compound & system & functional & remark & result \\
\hline
α-AlF3(01-12) at its sixfold site & reaction Al* + 3 F* + 2 HCOOH(g) → Al vacancy + AlF(HCOO)2(g) + 2 HF(g) at a top Al atom (originally bonded to 6 F), 1.92 nm² cell & rev-vdW-DF2//r2SCAN+rVV10 & r2SCAN+rVV10 missed its lab check on which materials etch & overall reaction energy, normalised to the number of atoms removed 4.73 eV \\
initially bare diamond(100), with symmetric dimers (2×1), after adsorbing 7.9 Cl per nm² & removal of one surface atom as CCl4(g), 1.01 nm² cell & rev-vdW-DF2//r2SCAN+rVV10 & not checked against measurements; an upper bound; r2SCAN+rVV10's magnetism here may be an artefact & removal energy of the most easily removed site found, with surface species providing any ligands 9.98 eV \\
reaction Ni(tmeda)Cl2* + H* → Ni(tmeda)Cl* + HCl* on Ni/Si-terminated NiSi(111) precovered with 2.6 H per nm² & 1.54 nm² cell, tmeda: tetramethylethylenediamine & RPBE//rev-vdW-DF2 & it binds differently on the clean surface; the clean surface's cell may differ in width; the clean surface's value is doubtful & transition-state energy relative to that on the clean surface, both referenced to the gas phase 0.52 eV \\
interstitial H near the SiO$_2$/Si(001) interface & depth of 0.6 Å in amorphous SiO$_2$ from interface 1, 2 Si neighbor(s) in charge state +1, 1 Si neighbor(s) in charge state -1 & DFT-r2SCAN & one site in one model; its rebonding leaves an atom further out short of a bond; its depth differs with its charge; the same calculation in HSE06 missed its lab check & effective correlation energy U (negative for negative-U behavior), charge state 0 0.01 eV \\
tetragonal P4mm PbZr$_{0.5}$Ti$_{0.5}$O$_3$(001) ferroelectric capacitor with Ni(001) electrodes under short-circuit boundary conditions & 17 cation planes thick, terminated by PbO, ordered solid solution, fcc nickel strained to fit the film, single domain & RPBE on r2SCAN+rVV10 geometries & the same calculation in HSE06 missed its lab check; an interface reacted & n-type Schottky barrier with polarisation pointing away from the interface 1.09 eV; φ$_{Bn}$ at the interface where P points from the film into the electrode 0.92 eV; φ$_{Bp}$ at the interface where P points from the electrode into the film 1.39 eV; φ$_{Bp}$ at the interface where P points from the film into the electrode 1.56 eV \\
missing oxygen atom in amorphous In-Ti oxide with an In-to-Ti atomic ratio of 5:1 & average over 3 sites, each O site surrounded by 3 In + 1 Ti & DFT-HSE06 & a learned potential made the glass; not checked against measurements & lowest one-hop vacancy diffusion barrier, q = +2 0.33 eV \\
pristine monoclinic HfO$_2$($\bar{1}$11) & Ta atom (in C8H24N4Ta; bonded to 4 N, and to 2 O of the surface) of the adsorbed product of the step Ta(NMe2)5 → Ta(NMe2)4* + NMe2*, surface concentration Γ = 0.76 nm⁻² & HSE06 ΔSCF on r2SCAN+rVV10 geometries & not checked against measurements; the product may have lower forms; less sure, as electrons probably drifted into a level that the hole pulls down; less sure for a transition metal in a compound & Ta 4f7/2 core-level shift vs. Ta bonded to 5 N in gas-phase pentakis(dimethylamido)tantalum 1.51 eV \\
the first intermediate in the aqueous cleavage of the Si-O bond of Si(OH)2F-OSi(OH)3 (a cluster model of SiO2) by H3PO4 & 4 further explicit waters, etchant at 1 mol/L, associative path; at this point: adduct & B3LYP-D4/C-PCM & - & Si(central)–O(leaving) bond length 1.652 angstrom \\